Relaxed structures from a DFT study of the reaction Sc(Me-amd)Cp2* → Sc(CH3NC(CH3)NCH2)Cp2* + H* on Al/Sc-terminated Al3Sc(111) precovered with 6.9 H per nm²

They can include metastable forms and reference structures, such as a clean host or a free molecule. Learned potentials proposed many of the starting structures, and made any amorphous part.

A slab (Al84H14Sc28), relaxed in rev-vdW-DF2 with the first 56 atoms held:
126
Lattice="15.3199 0 0 -7.66 13.2674 0 0 0 27.5" pbc="T T F"
Sc 0 0 6
Al 7.66 0 6
Al 2.736 0.948 6
Al 10.396 0.948 6
Sc 5.471 1.895 6
Al 13.131 1.895 6
Al 0.547 2.843 6
Al 8.207 2.843 6
Al 3.283 3.791 6
Sc 10.943 3.791 6
Al -1.641 4.738 6
Al 6.019 4.738 6
Sc 1.094 5.686 6
Al 8.754 5.686 6
Al -3.83 6.634 6
Al 3.83 6.634 6
Al -1.094 7.581 6
Sc 6.566 7.581 6
Al 1.641 8.529 6
Al 9.301 8.529 6
Sc -3.283 9.477 6
Al 4.377 9.477 6
Al -0.547 10.424 6
Al 7.113 10.424 6
Al -5.471 11.372 6
Sc 2.189 11.372 6
Al -2.736 12.32 6
Al 4.924 12.32 6
Al 6.019 0.316 8.364
Al 13.678 0.316 8.364
Al 1.094 1.264 8.364
Sc 8.754 1.264 8.364
Al 3.83 2.211 8.364
Al 11.49 2.211 8.364
Sc -1.094 3.159 8.364
Al 6.566 3.159 8.364
Al 1.641 4.107 8.364
Al 9.301 4.107 8.364
Sc 4.377 5.054 8.364
Al 12.037 5.054 8.364
Al -0.547 6.002 8.364
Al 7.113 6.002 8.364
Al 2.189 6.95 8.364
Sc 9.848 6.95 8.364
Al -2.736 7.897 8.364
Al 4.924 7.897 8.364
Sc 0 8.845 8.364
Al 7.66 8.845 8.364
Al -4.924 9.793 8.364
Al 2.736 9.793 8.364
Al -2.189 10.74 8.364
Sc 5.471 10.74 8.364
Al 0.547 11.688 8.364
Al 8.207 11.688 8.364
Sc -4.377 12.636 8.364
Al 3.283 12.636 8.364
Sc 12.047 0.637 10.726
Sc 2.193 2.522 10.715
Al 9.856 2.54 10.733
Al 12.599 3.48 10.732
Sc 7.662 4.43 10.721
Al 2.705 5.376 10.735
Sc -2.182 6.321 10.726
Al 5.467 6.316 10.741
Sc 3.283 8.216 10.724
Al -1.662 9.166 10.729
Sc 8.762 10.1 10.724
Al -3.826 11.052 10.736
Al 3.819 11.063 10.738
Sc -1.088 12.007 10.727
Al -6.026 12.949 10.736
Al 1.647 12.96 10.73
Al 4.397 0.624 10.766
Al -0.524 1.58 10.768
Al 7.117 1.599 10.763
Al 4.91 3.47 10.768
Al -0.012 4.43 10.779
Al 10.412 5.382 10.762
Al 0.532 7.315 10.802
Al 8.205 7.25 10.769
Al -4.405 8.178 10.799
Al 6.008 9.159 10.778
Al 1.083 10.127 10.77
Al 6.583 11.993 10.777
Al 7.704 0.085 13.123
Al 2.78 0.901 13.117
Al 10.36 0.998 13.128
Sc 5.476 1.902 13.133
Al 13.206 1.951 13.133
Sc 10.987 3.76 13.096
Al 5.952 4.726 13.12
Sc 1.085 5.739 13.124
Al 3.814 6.565 13.138
Sc 6.526 7.53 13.131
Sc -3.314 9.491 13.1
Al -5.411 11.403 13.142
Sc 2.191 11.444 13.124
Al 4.96 12.252 13.135
Sc -7.631 13.26 13.142
Al 0.569 2.894 13.185
Al 8.259 2.881 13.174
Al 3.237 3.81 13.173
Al -1.635 4.716 13.23
Al 8.822 5.683 13.218
Al -1.113 7.66 13.209
Al 9.275 8.476 13.194
Al 1.645 8.614 13.175
Al 4.363 9.509 13.207
Al -0.564 10.408 13.23
Al 7.102 10.36 13.189
Al -2.728 12.284 13.184
Al -3.813 6.626 13.265
H 6.152 0.243 14.142
H 13.544 0.341 14.126
H 1.262 1.307 14.148
H 11.573 2.067 14.122
H 3.705 2.193 14.147
H 6.606 3.294 14.141
H 7.066 5.82 14.139
H 2.271 7.076 14.137
H -5.055 9.847 14.131
H 0.437 11.834 14.14
H 3.372 12.809 14.13
H -0.646 6.103 14.153
H 4.756 7.803 14.154
H 8.348 11.587 14.154
